Simulation summary

We ran WC on the (010) surface plane of CoRhAs2 [No. 11] (film thickness 3.5 Å) (remark: doubtful: it includes the strain energy of another functional's geometry) and found that its surface energy σ is 0.7 J/m².
When the (100) surface plane of SrMg2Ag4 [No. 139] (film thickness 7.2 Å) is calculated with r2SCAN+SOC (remark: doubtful), the density of states N(E) averaged over approximately EF ± 0.2 eV is 0.444 states/eV per atom.
When MnNb2Ge [No. 40] is calculated with r2SCAN, the polycrystalline Poisson's ratio ν (Hill average) is 0.296, the longitudinal wave velocity of the polycrystalline aggregate is 6.174 km s⁻¹, the shear sound speed (polycrystalline) is 3.321 km s⁻¹ and the θD from elastic constants is 447.1 K.
We ran HSE06 on a neutral Si vacancy defect (Vac_Si) in SrZn2AlSi [No. 107] (25-atom supercell, referenced to the pure elements) (remark: doubtful: it includes the strain energy of another functional's geometry) and found that its E_form is 1.8 eV.
When P on the Mg site (P_Mg) in MgAl2O4 [No. 63] (substitution level 1/10) is calculated with CAM-B3LYP, the computed width of the largest electronic gap close to EF is 6.013 eV, the computed gap between the highest occupied and lowest unoccupied levels is 6.013 eV, the total spin moment ms of the cell is 1 μB and the largest single-site spin moment (m_max) is 0.273 μB.
We ran r2SCAN+D4 on the (11-20) surface plane of In4P3As [No. 160] (film thickness 10.5 Å) and found that its IP is 5.3 eV.
We ran HISS on Al on the Si site (Al_Si) in hexagonal Ti5Si3 (substitution level 1/18) and found that its density of states N(E) averaged over approximately EF ± 0.4 eV is 0.385 states/eV per atom.
We ran LDA on HfZr4NbN6 [P3m1] and found that its density of states N(E) averaged over approximately EF ± 0.4 eV is 0.345 states/eV per atom.